Calculated properties

Formula, Space group, Case, Functional, Result
BiSbO2S, "P2_1/c, No. 14", -, r2SCAN+D4, shear modulus 21 GPa; Young's modulus 52 GPa
ScRu3Al2, P-3m1, (0001) surface, RPBE, adsorption energy of N by RPBE -0.84 eV